When the V-Ni compound V2Ni (space group Fmmm) is calculated with DFT (PBEsol), the transverse sound velocity v_t of the polycrystalline aggregate is 3.134 km s⁻¹ and the Debye temperature Θ_D from the average sound velocity is 458.9 K. We ran r2SCAN+D3(BJ)-ATM on Y4Te3Se2S2 (space group C2) (remark: doubtful: it includes the strain energy of another functional's geometry) and found that its alloy formation enthalpy from the C2/m parent compounds Y4Te3S4 and Y4Te3Se4 is 12.60 meV/atom. When AgBiO2 (silver bismuth oxide) (space group C2/m) is calculated with r2SCAN+rVV10, the ΔH_f is -0.84 eV per atom. When Cu3SbTe4 (space group I-42m) is calculated with MACE-MPA-0 (machine-learned potential), the mean atomic volume is 28.8 Å3/atom.